First-principles data

At the r2SCAN+D3(BJ)-ATM level, the (10-10) hexagonal CuMgCa surface [P-62m, no. 189] (film thickness 13.0 Å) shows a work function of 2.87 eV.

At the HSE06 hybrid DFT level, the (001) surface of TiNb2Ge6 [C222] (13.5 Å film) shows a density of states within about 0.2 eV of the Fermi level of 0.538 states/eV per atom.

According to HSE06 hybrid DFT, Rh substituting for Co (11-fold site) in Co3Zn2Ge2 [R-3m] (1 in 12) has a density of states within about 0.4 eV of the Fermi level of 0.378 states/eV per atom.

According to DFT (PBEsol), a neutral H interstitial defect in trigonal Sc2Se [P-3m1, no. 164] (27-atom supercell) has a density of states within about 0.4 eV of the Fermi level of 1.032 states/eV per atom.